Calculations on the reaction RuCp2 → C10H9Ru* + H* (by C-H scission, with the H going to the surface's N; RuCp2 = bis(cyclopentadienyl)ruthenium) at a full inhibitor layer of bis(dimethylamino)dimethylsilane (bound by SiMe2(NMe2)2 → SiC4H12N* + C2H6N*; 1.1 per nm²), less one molecule per cell, on clean (100) surface of TiN (lateral cell area 1.78 nm², under 10 Pa of gas) with transition-state theory on optB88-vdW//r2SCAN+rVV10 (remark: not checked against measurements; with estimated vibrations) yield a common logarithm of the forward reaction rate coefficient (per second, from the adsorbed state) at 250 °C of 4.5.
Calculations on the reaction S-S + HF → S-F + H-S of one molecule with one S-S bond in amorphous GeS2 network (at one 2.05 Å bond picked for a low transition state and as typical, with the attacked S bonded to 1 S and 1 Ge, and the leaving S to 1 S and 1 Ge at an angle of 100° to the bond) with rev-vdW-DF2 on r2SCAN+rVV10 geometries (remark: the same calculation in r2SCAN+rVV10 missed its lab check on reaction energies; a learned potential made the glass) yield an E(product) − E(empty glass) − E(free molecule) of 1.21 eV.
Calculations on a C atom (bonded to 2 O and C, and to Si of the surface) of intact adsorbed CF3COOH on pristine CoSi2(111) terminated by a complete Si–Co–Si triple layer (adsorbate coverage of 0.91 per nm²) with r2SCAN+rVV10 (remark: at best metastable, as a reacted form is lower) yield a shortest C–O bond of 1.36 Å, a largest bond length d(C–O) of 1.54 Å, a carbon–carbon bond length of 1.53 Å, a C–Si(surf) bond length of 2.03 Å and a height along the surface normal, measured from the adsorbate-free slab's topmost heavy atom of 1.4 Å.
With ωB97M-V//PBE0-D3(BJ), we obtain for gaseous Ge(nacnac)2 (nacnac: N,N'-dimethyl-2,4-pentanediiminato) (remark: spin-contaminated; a ground state's spin is unsure) a ground-state spin multiplicity, M = 2S + 1 of 1.
Calculations on NH2O⁻-induced splitting of SiF3-OSi(OH)3 (SiO2 model cluster) at its Si–O bond under aqueous conditions (1 M etchant, 3 more waters treated explicitly, associative channel, distinct from the lowest-lying path found) with ωB97M-V/SMD//B3LYP-D4 (remark: this method missed its lab check) yield a ΔG‡ at 25 °C (maximum rise in G from the reactants or any prior minimum) of 54.0 kJ mol⁻¹.
With rev-vdW-DF2, we obtain for HF on a (2×1)-O overlayer at threefold hollows on W(110), θ_O = 1/2 ML (adsorbed without dissociation, 0.88/nm²) a minimum F-W distance between adsorbate F and surface W of 2.51 Å.
Calculations on the reaction Ru(EtCp)2 → C14H17Ru* + H* (by C-H scission; Ru(EtCp)2 = bis(ethylcyclopentadienyl)ruthenium) at a full inhibitor layer of ethanol (bound by EtOH → C2H5O* + ½ H2; 5.9 per nm²) on clean molybdenum (110) surface (lateral cell area 1.54 nm², under 10 Pa of gas) with transition-state theory on optB88-vdW//r2SCAN+rVV10 (remark: not checked against measurements; an unconfirmed saddle; assumes that the H is carried off; with estimated vibrations) yield a log₁₀ of the net reaction rate per surface site (s⁻¹) at 150 °C, side reactions ignored of -6.7, a log₁₀ of the net reaction rate per surface site (s⁻¹) at 250 °C, side reactions ignored of -5.7 and a log₁₀ of the net reaction rate per surface site (s⁻¹) at 350 °C, side reactions ignored of -5.0.
With r²SCAN, we obtain for a recoil event initiated on the magnesium sublattice of magnesium monoxide in Fm-3m (PKA coordinated by 6 O, 184-atom supercell, 0 K, recoil direction [-1 -0.15 0.14], 12° from the direction to a bonded neighbor, impact parameter 0.4 Å with the O atom 2.0 Å ahead, single trajectory, PKA energy 81 eV) (remark: not checked against measurements) a max. PE over trajectory frames (perfect lattice taken as zero) of 57.11 eV.
Calculations on a single gas-phase pair of neutral N and Ca atoms (zero of energy at infinitely separated atoms, lowest electronic state obtained) with scalar-relativistic PBE0 (remark: not checked against measurements) yield an interaction potential at an internuclear distance of 0.1 Å of 10339.8 eV, an interaction potential at an internuclear distance of 0.125 Å of 7263.6 eV, an interaction potential at an internuclear distance of 0.15 Å of 5362.8 eV, an interaction potential at an internuclear distance of 0.2 Å of 3174.2 eV, an interaction potential at an internuclear distance of 0.25 Å of 2000.4 eV and an interaction potential at an internuclear distance of 0.3 Å of 1325.5 eV.
Calculations on the reaction of adsorbed AlBr with adsorbed H to form adsorbed Al and adsorbed HBr on Al-terminated Al3Ta(110) with optB88-vdW//rev-vdW-DF2 (remark: this method puts whole depositions too far uphill; the surface itself rearranges) yield an energy change of the surface reaction, each species adsorbed on its own of 1.14 eV.
With r²SCAN, we obtain for self-localized holes in the peroxide configuration (q = +2) in an amorphous In-Zn-O network with 5 In to every 1 Zn (on atoms within a few Å of an O site at the top of the valence band, originally bonded to Zn at 1.97 Å, Zn at 1.99 Å, In at 2.11 Å, In at 2.28 Å, Fermi level at the conduction band minimum, against the perfect film) (remark: a learned potential made the glass; not checked against measurements, and a related check on crystals missed; one site in one model; the holes would rather be in the valence band) an energy of formation for charge state +2 of 1.76 eV.
Calculations on the reaction O-H* + HfCl4 → O-HfCl3* + HCl at a full inhibitor layer of pyridine (bound by pyridine + H* → C5H6N*; 1.4 per nm²) on non-crystalline TiO2 with 4.1 surface OH groups per square nanometer (slab cell with a surface area of 1.46 nm²) with ωB97M-V//r2SCAN+rVV10 (remark: not checked against measurements; from a constrained structure, not a true saddle; includes a rearrangement of the surface; one patch of a glass that a learned potential made; the reference layer relaxed to a lower form) yield a ΔETS (vs. separated reactants) of -1.26 eV, an energy barrier with respect to the adsorbed state of 0.58 eV and a transition-state destabilization by the inhibitor (positive if raised), inhibited minus uninhibited surface at their respective best sites of 0.17 eV.
Calculations on the protonolysis reaction Ir(CH2CHCH2)(CO)3(g) + HCl(g) → IrCl(CO)3(g) + CH3CHCH2(g) with transition-state theory with Eckart tunneling on CCSD(T)//ωB97X-D3(BJ) (remark: the same calculation in ωB97M-V missed its lab check on rates; part of the path wasn't followed, so the barrier may be higher; its basis overbinds saddles with such heavy atoms, so the barrier is probably too low) yield a base-10 logarithm of the limiting high-pressure rate constant k∞ in cm³ molecule⁻¹ s⁻¹ at 100 °C of -21.6, a base-10 logarithm of the limiting high-pressure rate constant k∞ in cm³ molecule⁻¹ s⁻¹ at 200 °C of -19.8, a base-10 logarithm of the limiting high-pressure rate constant k∞ in cm³ molecule⁻¹ s⁻¹ at 300 °C of -18.6 and a base-10 logarithm of the limiting high-pressure rate constant k∞ in cm³ molecule⁻¹ s⁻¹ at 400 °C of -17.8.
With rev-vdW-DF2, we obtain for Cl substituting for one Ni atom at a depth of 2.1 Å in Al/Ni-terminated NiAl(110) (remark: this method missed its lab check on pure metals) an E_sub (Cl from HCl(g) − ½ H2(g), Ni to FM bulk Ni) of 3.36 eV and an E_seg (vs. equivalent site 4.2 Å deep, negative when this site is preferred) of -0.63 eV.
Calculations on a rearranged configuration of F-bearing a-SiO2 after F-for-O substitution (2.1 O nm⁻², 2 F per O) (A = 1.45 nm² per surface cell) with rev-vdW-DF2//r2SCAN+rVV10 (remark: one patch of a glass that a learned potential made) yield a shift of the vacuum level from the unmodified surface, relative to the potential deep in the slab of 0.05 eV.
Calculations on Si on Al's site in zinc-blende AlP in F-43m (charge +1, no free-carrier scattering, 1e20 defects/cm³) with r2SCAN + T-matrix and Boltzmann transport (remark: this method missed its lab check on dopants that give free carriers; the defect's scattering is probably a little low) yield a drop in κ_lat at room temperature of 16 % and a 1/κ_defective − 1/κ_pristine at room temperature of 1.7 m K/kW.
Calculations on OH⁻-induced splitting of Si(OH)3-OSi(OH)3 (SiO2 model cluster) at its Si–O bond under aqueous conditions (no further explicit waters, etchant at 1 mol/L, associative path) with DLPNO-CCSD(T)/CBS//B3LYP-D4 plus ωB97M-V/SMD solvation (remark: this method missed its lab check; with so few waters the separated reactants lie too high, so the etchant seems too reactive) yield a ΔG(separated reactants → reactant complex) at 25 °C of -64.8 kJ mol⁻¹, a free energy of TS1 (Si–O formation with H transfer) relative to the isolated reactants at 25 °C of -23.5 kJ mol⁻¹, a free energy ΔG of the reaction intermediate referenced to infinitely separated reactants (adduct, 25 °C) of -51.9 kJ mol⁻¹, a Gibbs free energy of TS2 (Si–O bond cleavage) relative to the separated reactants at 25 °C of -29.5 kJ mol⁻¹ and a relative Gibbs energy of the post-reaction complex (25 °C, separated reactants as zero) of -52.1 kJ mol⁻¹.
Calculations on gaseous RhO(acac) (acac: acetylacetonate) with ωB97M-V//ωB97X-D3(BJ) (remark: the singlet is spin-contaminated, so the true gap may be twice this) yield a ΔE(triplet → singlet) of 28.7 kJ mol⁻¹.
With LAK on r2SCAN geometries, we obtain for SnO2 (P42/mnm) at a substitutional Ge doping level of 8.6×10²⁰/cm³ (3.12% of Sn positions) (periodic dopants in charge state q = 0, undoped lattice parameters from r2SCAN, w/o SOC) (remark: the same calculation in HSE06 missed its lab check) a calculated dopant-induced band-gap change ΔEg between host-derived band edges of -0.110 eV.
With HSE06, we obtain for monoclinic LaPt2Ge2 in P21/c (crystal structure from r²SCAN, cell edges b, c, a in order of increasing length) a resistivity × mean free path (constant MFP, based on direction-averaged conductivity) of 21.4 ×10⁻¹⁶ Ω m².
Calculations on the reaction SiH2Cl2(g) → SiHCl2* + H* (dissociative adsorption) at the two atoms of one dimer (bare Ge and bare Ge) on adsorbate-free Si0.5Ge0.5(001)-(2×1) with its in-plane lattice constrained to that of Si (−2.0%) (lateral cell area of 2.36 nm²) with HSE06-D3(BJ)//r2SCAN+rVV10 (remark: r2SCAN+rVV10 missed its lab check on barriers; one random arrangement of the alloy) yield an activation energy with respect to the adsorbed reactant of 0.60 eV, a relative energy of the transition state (zero = separated reactants) of 0.07 eV, a barrier for the reverse reaction of 1.87 eV and a max(Ej − Ei) over all states i and later states j of the reaction path of 0.60 eV.
With HSE06 on r2SCAN geometries, we obtain for a Ga atom (bonded to 4 O at 1.81 to 1.88 Å) (the higher in coupling of 2 such) in In-Ga-Zn oxide (amorphous, 3:1:2 metal atomic ratio) (quenched, defect-free, sample ID 4) (remark: such values missed their lab check; a learned potential made the glass) a ⁷¹Ga quadrupolar coupling constant C_Q of 19.3 MHz.
With HSE06 (partly with r2SCAN force constants) + T-matrix and Boltzmann transport, we obtain for Pt on Ga's site in β-Ga2O3 in C2/m (octahedral Ga site, charge +1, no free-carrier scattering, 1e20 defects/cm³, axes b < c < a) (remark: the same calculation in r2SCAN missed its lab check on dopants that give free carriers; the defect's scattering is probably a little low) a κL along a at room temperature of 11.2 W m⁻¹ K⁻¹, a b-axis lattice thermal conductivity κ_lat at room temperature of 17.9 W m⁻¹ K⁻¹ and a lattice thermal conductivity perpendicular to the ab plane at room temperature of 15.0 W m⁻¹ K⁻¹.
With transition-state theory on ωB97M-V//r2SCAN+rVV10, we obtain for the ligand transfer F* + Al(CH3)3 → CH3* + AlF(CH3)2, which hands CH3 to a top Hf atom (originally bonded to 5 F and 3 O) on fluorinated monoclinic HfO2(-111) surface at a F coverage of 18.3 nm⁻² (A = 1.31 nm² per surface cell) (remark: r2SCAN+rVV10 missed its lab check on barriers; a higher saddle may lie on the way; the products lie above the transition state; the starting site has a lower form; the surface is metastable, as it has a lower form) a log10 of the reaction rate per free site (s⁻¹) from the gas at 1 Torr and 150 °C of 3.5, a log10 of the reaction rate per free site (s⁻¹) from the gas at 1 Torr and 250 °C of 2.7, a log10 of the reaction rate per free site (s⁻¹) from the gas at 1 Torr and 350 °C of 2.1, a log10 k_ads→TS (s⁻¹) at 150 °C, adsorbed state as reactant of 6.9, a log10 k_ads→TS (s⁻¹) at 250 °C, adsorbed state as reactant of 7.8 and a log10 k_ads→TS (s⁻¹) at 350 °C, adsorbed state as reactant of 8.4.
With RPBE//rev-vdW-DF2, we obtain for NO/ε-TaN(10-11) (N-terminated surface) (remark: the same calculation in rev-vdW-DF2 missed its lab check on binding energies) a ΔG_ads (harmonic approximation, 200 °C, 10 Pa) of -2.32 eV, a ΔG_ads (harmonic approximation, 300 °C, 10 Pa) of -2.06 eV and a ΔG_ads (harmonic approximation, 400 °C, 10 Pa) of -1.80 eV.
Calculations on an In atom (bonded to 5 O; to 6 O without the defect; 2.99 Å from the defect) at interstitial H (charge -1; as a hydroxyl; nearest metals In at 2.6 Å, In at 2.7 Å, In at 2.8 Å, In at 2.9 Å and In at 3.0 Å) in amorphous form of In2O3 with LAK on r2SCAN geometries (remark: such values missed their lab check, which had only other elements; a learned potential made the glass; metals trap two of the electrons, and in HSE06 such forms are almost never as stable as charge +1; includes a lasting rearrangement of the glass) yield a C_Q(¹¹⁵In) of 183 MHz.
With r²SCAN, we obtain for substitutional hydrogen on an oxygen site, H_O, in amorphous indium gallium zinc oxide (In:Ga:Zn = 4:1:1) (avg. over sites) (remark: a learned potential made the glass; not checked against measurements; the RPA puts such levels lower in energy; leaves out sites that trap nothing, so probably too deep for the whole film; some of its traps are shallow in r2SCAN, and may ionise in a larger cell) a trap depth Ec − Et (+/-) of -1.15 eV and an EC − ε(+1/-1) after any downhill hop in each charge state of -1.20 eV.
With RPBE, we obtain for adsorbed Pt cluster of size n = 2 on Al(111) (lowest-energy geometry found, no chemical reaction with the support) (remark: the same calculation in r2SCAN+rVV10 missed its lab check) an average adatom–adatom binding energy per atom of the cluster, isolated-adatom reference (positive = attractive) of 0.00 eV, a reaction energy for cluster(N) → cluster(N−1) + isolated adatom, all adsorbed of 0.01 eV, a formation energy per atom relative to the bulk metal of -0.81 eV and a per-atom atomisation energy of the adsorbed cluster into gas-phase atoms, leaving the clean slab of 5.64 eV.
With rev-vdW-DF2//r2SCAN+rVV10, we obtain for C2H4 adsorbed on amorphous Si3N4 with 4.3 NH2 and 4.3 NH per nm² (adsorbed without dissociation, 0.86/nm²) (remark: not checked against measurements; one small patch, and a learned potential made the glass; the surface is metastable, as it has a lower form; at best metastable, as a reacted form is lower in r2SCAN+rVV10) a ΔE_ads (negative means binding) of -0.30 eV.
With B3LYP-D4/C-PCM, we obtain for the second transition state in the aqueous cleavage of the Si-N bond of Si(NHSiH3)2F-NHSiH3 (a cluster model of silicon nitride) by F⁻ (3 further explicit waters, etchant at 1 mol/L, associative path; at this point: 2 H transfers) a length of the Si–N bond to the leaving group of 1.737 Å and an imaginary frequency (absolute value) of 976 cm-1.
With LDA, we obtain for polar orthorhombic (Pca21) ZrO2 with Y on 6.25% of the cation sites and compensating vacancies on 1.56% of the O sites ((111) film, biaxial strain ε = -2%, one Zr30Y2O63 quasirandom cell, lowest-lying unconstrained +P to −P path found, 32 f.u.) (remark: not checked against measurements) a ΔEsw (switching barrier) of 18.2 meV per formula unit.
Calculations on the gas-phase reaction LaCl3(C2H4) → LaCl3 + C2H4 with a collision-limit estimate on PBE0-D3(BJ) (remark: not checked against measurements) yield a log10 of the upper-bound first-order rate constant (s⁻¹) in the high-pressure limit at 200 °C of 9.3, a log10 of the upper-bound first-order rate constant (s⁻¹) in the high-pressure limit at 300 °C of 10.5 and a log10 of the upper-bound first-order rate constant (s⁻¹) in the high-pressure limit at 400 °C of 11.4.